At the rev-vdW-DF2 level, the YAg8 (101) surface (I4/mmm) (film thickness 7.6 Å) (remark: doubtful) shows a density of electronic states g(E) within roughly 0.2 eV on either side of the Fermi level of 0.517 states/eV per atom.

According to optPBE-vdW, the (10-11) surface of U2PN2 (P-3m1) (5.8 Å film) (remark: doubtful: the average over energy may be far from the value at the Fermi level itself, and can even change the other way) has a density of electronic states g(E) within roughly 0.2 eV on either side of the Fermi level of 1.546 states/eV per atom.

According to r²SCAN, the CoCu2 (11-20) surface (P-6m2) (film thickness 3.7 Å) has a density of electronic states g(E) within roughly 0.2 eV on either side of the Fermi level of 0.471 states/eV per atom and a largest atomic spin magnetic moment of 2.083 μ_B.

According to HSE, the Co2PdNi2 (110) surface (I4/mmm) (film thickness 3.6 Å) (remark: doubtful: the cells may be in different spin or electronic states, so their differences needn't come from the stated change) has a density of electronic states g(E) within roughly 0.2 eV on either side of the Fermi level of 0.174 states/eV per atom, a spin polarization near the Fermi level of 39.16 % and a largest atomic spin magnetic moment of 2.412 μ_B.